Calculated properties

## SnGe3S8 (#5)
WC results
remark: doubtful: it includes the strain energy of another functional's geometry
ΔE_mix vs. I-42d GeS2 and I-42d SnS2: -0.656 meV/atom